First-principles data

RbPCl6 (space group C2/m) | LDA | average volume per atom 25.2 Å³ per atom
Ga4B2As3Sb3 (space group P3m1) | PET-OMat-S (machine-learned potential) | average volume per atom 23.4 Å³ per atom